DFT results

Calculations on an O atom (neighbours Ga at 1.95 Å (which has 5 O), Zn at 1.98 Å (4 O), Zn at 2.10 Å (5 O), In at 2.37 Å (6 O)) in amorphous InGaZnO4 (cooled at 270 K/ps) (defect-free, quenched sample 4, 1 eV broadening, energy scale calibrated to ZnO's measured peak) with r2SCAN with half a core hole (remark: not checked against measurements; a learned potential made the glass) yield a σ_peak (O K-edge absorption, 1st of 3 peaks) of 1.26 Mb, an oxygen K-edge photoabsorption cross section at peak 2 of 3 of 1.04 Mb and an O K-edge XANES peak cross-section (peak 3 of 3) of 0.81 Mb.